{"formula": "β-Si3N4(0001) with 6.0 OH and 6.0 NH per nm²", "case": "MoOF4 adsorbed, 1.50 nm² cell", "xc": "HSE06-D3(BJ)//r2SCAN+rVV10", "remark": "not checked against measurements; includes a surface proton's move; the slab has a lower form", "molecular E_ads, negative for exothermic adsorption [eV]": -1.15}
{"formula": "amorphous SiO2 with 4.1 OH/nm²", "case": "MoCl5 adsorbed on a full inhibitor layer of dichlorodimethylsilane (bound by SiMe2Cl2 + H* → SiC2H6Cl* + HCl; 2.8 per nm²), 1.45 nm² surface unit cell", "xc": "r2SCAN+rVV10", "remark": "not checked against measurements; one patch of a glass that a learned potential made; the slab has a lower form", "molecular E_ads, negative for exothermic adsorption [eV]": -0.52}
{"formula": "bare Ru(0001)", "case": "H2 adsorbed on a full inhibitor layer of trimethoxy(propyl)silane (bound by Si(nPr)(OMe)3 → SiC6H15O3* + ½ H2; 1.9 per nm²), 1.57 nm² cell", "xc": "rev-vdW-DF2//r2SCAN+rVV10", "remark": "r2SCAN+rVV10 missed its lab check on layers' densities and losses; the adsorbed molecule has a nearly broken bond; the reference surface relaxed to a lower form", "molecular E_ads, negative for exothermic adsorption [eV]": -0.23}
{"formula": "clean W(110)", "case": "MoCl5 adsorbed on a full inhibitor layer of benzotriazole (bound by benzotriazole → C6H5N3*; 2.0 per nm²), 1.48 nm² surface unit cell", "xc": "r2SCAN+rVV10", "remark": "not checked against measurements", "molecular E_ads, negative for exothermic adsorption [eV]": -2.26}
{"formula": "amorphous Al2O3 with 7.2 OH/nm²", "case": "W(CO)6 adsorbed on a full inhibitor layer of (dimethylamino)trimethylsilane (bound by SiMe3(NMe2) + H* → SiC3H9* + C2H7N; 2.7 per nm²), 1.11 nm² surface unit cell", "xc": "HSE06-D3(BJ)//r2SCAN+rVV10", "remark": "not checked against measurements; one patch of a glass that a learned potential made; the slab has a lower form", "molecular E_ads, negative for exothermic adsorption [eV]": -0.73}
{"formula": "amorphous HfO2 with 6.7 OH/nm²", "case": "H2O adsorbed on a full inhibitor layer of bis(dimethylamino)dimethylsilane (bound by SiMe2(NMe2)2 + H* → SiC4H12N* + C2H7N; 1.7 per nm²), 1.19 nm² surface unit cell", "xc": "optB88-vdW//r2SCAN+rVV10", "remark": "r2SCAN+rVV10 missed its lab check on layers' densities and losses; one patch of a glass that a learned potential made", "molecular E_ads, negative for exothermic adsorption [eV]": -0.63}
{"formula": "bare Cu(111)", "case": "(diisopropylamino)silane adsorbed on a full inhibitor layer of butanethiol (bound by BuSH → C4H9S* + ½ H2; 6.1 per nm²), less one molecule per cell,, 1.48 nm² cell", "xc": "rev-vdW-DF2//r2SCAN+rVV10", "remark": "not checked against measurements", "molecular E_ads, negative for exothermic adsorption [eV]": -0.47}
{"formula": "pristine (100) surface of TiN", "case": "tricarbonyl(trimethylenemethane)ruthenium adsorbed on a full inhibitor layer of butanal (bound by butanal → C4H7O* + ½ H2; 5.6 per nm²), 1.78 nm² surface unit cell", "xc": "optB88-vdW//r2SCAN+rVV10", "remark": "not checked against measurements; its electronic state is in doubt", "molecular E_ads, negative for exothermic adsorption [eV]": -0.65}